Q: What does PBEsol give for a 5-atom Rh cluster on monolayer MoS2 (lowest form found, unreacted with the surface) (remark: the same calculation in r2SCAN+rVV10 missed its lab check; rests on an intact structure that is metastable against reacting with the surface)?
A: The energy to split into adsorbed clusters of 3 and 2 atoms is 1.21 eV.